DFT results

Q: What does optPBE-vdW give for Mo4BSi (space group #124)?
A: The electronic DOS in a window of about ±0.4 eV centered on the Fermi energy is 0.721 states/eV per atom.

Q: What does EAM (force field) give for CoPt3Cu3 (space group #160)?
A: The C44 is 45.78 GPa, the Hill-averaged Poisson ratio is 0.371, the longitudinal sound speed in the polycrystalline material is 3.999 km/s, the transverse sound velocity v_t of the polycrystalline aggregate is 1.813 km/s and the θ_D^el is 257.4 K.

Q: What does MS0 give for a gold substitutional on zinc in Ag2ZnSiO4 (space group #7) (substituted fraction x = 1/4) (remark: doubtful: it includes the strain energy of another functional's geometry)?
A: The substitutional energy is 4.06 eV.

Task: estimate the PBEsol+DMFT result for a silver substitutional on copper in Cu2MnGeSe4 (space group #121) (substituted fraction x = 1/8).
Answer: maximum long-time d-shell magnetic moment in the paramagnetic phase 4.387 μB and max. instantaneous d moment 4.439 μB